- c-silicon, substitutional Cu, charge -2, spin 1/2, about Cs symmetry, nucleus: Si with 4 Si at 2.36 to 2.37 Å, 3.94 Å from the atom with the most spin, mean of 2 alike: HSE06 (remark: the isotropic part lacks core polarization) ²⁹Si principal hyperfine coupling constant (smallest in magnitude) -18.1 MHz, ²⁹Si A-tensor principal component of second-largest magnitude -18.6 MHz, ²⁹Si A-tensor eigenvalue of greatest magnitude -29.0 MHz